Calculated properties

Task: estimate the HSEsol result for MnFeS2 [P-4m2].
Answer: density of electronic states g(E) within roughly 0.2 eV on either side of the Fermi level 0.334 states/eV per atom, spin polarisation in the vicinity of the Fermi level 96.14 % and maximum local spin moment 3.899 μ_B

Task: estimate the DFT-HSE06 result for a (112̄0)-oriented Sr₂IrZn surface [R3m] (thickness t = 15.1 Å).
Answer: density of electronic states g(E) within roughly 0.2 eV on either side of the Fermi level 0.567 states/eV per atom

Q: What does DFT-HSE06 give for a (001)-oriented ZrB₁₂ surface [Fm3̄m] (thickness t = 3.7 Å)?
A: The density of electronic states g(E) within roughly 0.2 eV on either side of the Fermi level is 0.364 states/eV per atom.

Q: What does DFT-r2SCAN give for a (100)-oriented Sr₂Au₂Al surface [Fdd2] (thickness t = 8.1 Å)?
A: The density of electronic states g(E) within roughly 0.2 eV on either side of the Fermi level is 0.472 states/eV per atom.

Q: What does SCAN+rVV10 give for a (101̄0)-oriented Pt₃Te₂ surface [R32] (thickness t = 7.8 Å)?
A: The density of electronic states g(E) within roughly 0.2 eV on either side of the Fermi level is 0.387 states/eV per atom.

Task: estimate the optB88-vdW result for a (112̄0)-oriented BaIr₂PdGa₄ surface [R3̄m] (thickness t = 10.6 Å) (remark: doubtful).
Answer: density of electronic states g(E) within roughly 0.2 eV on either side of the Fermi level 0.499 states/eV per atom

Task: estimate the MGGAC result for a (110)-oriented ZrRhAu surface [I4mm] (thickness t = 12.1 Å).
Answer: density of electronic states g(E) within roughly 0.2 eV on either side of the Fermi level 0.597 states/eV per atom

Task: estimate the r2SCAN+D3(BJ) result for Pt₃Cu₄Al [R3m].
Answer: density of electronic states g(E) within roughly 0.2 eV on either side of the Fermi level 0.461 states/eV per atom

Task: estimate the GAM result for a (010)-oriented Ni₃AgSn₂Sb surface [Cm] (thickness t = 10.3 Å).
Answer: density of electronic states g(E) within roughly 0.2 eV on either side of the Fermi level 0.602 states/eV per atom

Task: estimate the DFT (LDA) result for InVSe₂ [P6̄m2].
Answer: density of electronic states g(E) within roughly 0.2 eV on either side of the Fermi level 0.576 states/eV per atom and mean carrier speed at the Fermi energy 3.333 10⁵ m/s

Task: estimate the DFT-HSE06 result for the (111) surface of Mg3Ga [Pm-3m] (12.5 Å film) (remark: doubtful).
Answer: density of electronic states g(E) within roughly 0.2 eV on either side of the Fermi level 0.336 states/eV per atom

Task: estimate the DFT-r2SCAN result for Cr2ZrS4 [C2/m].
Answer: density of electronic states g(E) within roughly 0.2 eV on either side of the Fermi level 0.359 states/eV per atom, spin polarisation in the vicinity of the Fermi level 35.57 % and maximum local spin moment 3.065 μ_B

Task: estimate the DFT-r2SCAN result for a (100)-oriented MgPt₂In surface [I4/mmm] (thickness t = 6.2 Å).
Answer: density of electronic states g(E) within roughly 0.2 eV on either side of the Fermi level 0.410 states/eV per atom

Q: What does HISS give for the (11-20) surface of IrRhZn4Si2 [P-6m2] (4.0 Å film)?
A: The density of electronic states g(E) within roughly 0.2 eV on either side of the Fermi level is 0.444 states/eV per atom.

Task: estimate the SOGGA result for Ca₄YIn₅ [P4/mmm].
Answer: density of electronic states g(E) within roughly 0.2 eV on either side of the Fermi level 0.489 states/eV per atom

Task: estimate the DFT-r2SCAN result for a (110) film of Ti₃W₂Zn (thickness ~9 Å, Zr replacing the outermost Ti atoms).
Answer: density of electronic states g(E) within roughly 0.2 eV on either side of the Fermi level 1.018 states/eV per atom

Task: estimate the DFT (LDA) result for a (100)-oriented Y₂PdGe surface [P2₁/m] (thickness t = 10.8 Å).
Answer: density of electronic states g(E) within roughly 0.2 eV on either side of the Fermi level 0.381 states/eV per atom

Q: What does v2-sregTM give for a (100) film of TiPt₃ (thickness ~8 Å, Ir replacing the outermost Pt atoms)?
A: The density of electronic states g(E) within roughly 0.2 eV on either side of the Fermi level is 0.878 states/eV per atom.

Task: estimate the DFT-r2SCAN result for a (101)-oriented Sc₅ZrAu₄ surface [P4/mmm] (thickness t = 9.8 Å).
Answer: density of electronic states g(E) within roughly 0.2 eV on either side of the Fermi level 1.043 states/eV per atom

Task: estimate the DFT-r2SCAN result for a (010) film of MgSc₃Zn (~10 Å thick ({001} of the parent tetragonal lattice)).
Answer: density of electronic states g(E) within roughly 0.2 eV on either side of the Fermi level 1.125 states/eV per atom

Q: What does DFT-r2SCAN give for a (10-11) film of Pt2Sn5 (about 8 Å thick, with Ga for the outermost Sn)?
A: The density of electronic states g(E) within roughly 0.2 eV on either side of the Fermi level is 0.490 states/eV per atom.

Q: What does r2SCAN+SOC give for a (001)-oriented rock-salt YS surface (thickness t = 16.4 Å)?
A: The density of electronic states g(E) within roughly 0.2 eV on either side of the Fermi level is 0.394 states/eV per atom.

Q: What does DFT-PBEsol give for Fe₂Pt₅Ni₃ [P4/mmm]?
A: The density of electronic states g(E) within roughly 0.2 eV on either side of the Fermi level is 1.214 states/eV per atom, the spin polarisation in the vicinity of the Fermi level is -37.00 %, the Voigt–Reuss–Hill shear modulus is 103.8 GPa, the E_Hill is 271.8 GPa, the single-crystal elastic constant C11 is 424.1 GPa and the single-crystal elastic constant C12 is 125.1 GPa.

Task: estimate the DFT-r2SCAN result for a (110)-oriented Ti₃Cu₂Al₄ surface [C2/m] (thickness t = 11.2 Å).
Answer: density of electronic states g(E) within roughly 0.2 eV on either side of the Fermi level 0.683 states/eV per atom